First-principles data

reaction Mo(PhMe)2* → Mo(cyclo[C(CH2)CHCHCHCHCH])(PhMe)* + H* on Mo(110) precovered with 9.1 CO per nm², simulation cell of 1.75 nm² in the surface plane by harmonic transition-state theory on r2SCAN+rVV10//rev-vdW-DF2 (remark: the same calculation in rev-vdW-DF2 missed its lab check on clean surfaces' barriers; may be too fast, as any rise to the separated fragments isn't counted) → log10 of the forward rate constant in s⁻¹ (200 °C) 12.5, log10 of the forward rate constant in s⁻¹ (300 °C) 12.6, log10 of the forward rate constant in s⁻¹ (400 °C) 12.8
Ru(dmbd)(CO)₃* → Ru(CO)₃* + dmbd* on Ru(0001) with 7.5 NH nm⁻² preadsorbed, 1.59 nm² cell, dmbd: 2,3-dimethylbutadiene by harmonic transition-state theory on r2SCAN+rVV10//rev-vdW-DF2 (remark: the same calculation in rev-vdW-DF2 missed its lab check on clean surfaces' barriers; a ligand is bound by another atom than usual; the layer has a lower arrangement that the search missed; a lower path may have been missed; only an estimate, as no saddle converged; may be too fast, as any rise to the separated fragments isn't counted) → log10 of the forward rate constant in s⁻¹ (200 °C) -0.3, log10 of the forward rate constant in s⁻¹ (300 °C) 2.4, log10 of the forward rate constant in s⁻¹ (400 °C) 4.3
RhO(hfac)* → Rh(hfac)* + O* (hfac = hexafluoroacetylacetonate) on Rh(211), hfac: hexafluoroacetylacetonate by harmonic transition-state theory on rev-vdW-DF2 (remark: this method missed its lab check on barriers) → log10 of the forward rate constant in s⁻¹ (200 °C) 8.2, log10 of the forward rate constant in s⁻¹ (300 °C) 9.2, log10 of the forward rate constant in s⁻¹ (400 °C) 9.9, log10 of the backward rate constant in s⁻¹ (300 °C, per site at unit coverages) 9.1
reaction CH₃OH* → CH₃* + OH* on Ir(211) precovered with 1.6 acac per nm², 1.82 nm² cell, acac: acetylacetonate by harmonic transition-state theory on optB88-vdW//rev-vdW-DF2 (remark: the same calculation in rev-vdW-DF2 missed its lab check on clean surfaces' barriers; the layer has a lower arrangement that the search missed; the barrier may be too high, as the path starts above the reactants' lowest state; the search may have missed a lower arrangement of the layer) → log10 of the forward rate constant in s⁻¹ (200 °C) -4.9, log10 of the forward rate constant in s⁻¹ (300 °C) -1.8, log10 of the forward rate constant in s⁻¹ (400 °C) 0.5, log10 of the backward rate constant in s⁻¹ (300 °C, per site at unit coverages) -10.3, log10 of the reaction probability per collision from the gas (300 °C, if the layer doesn't block it) -9.4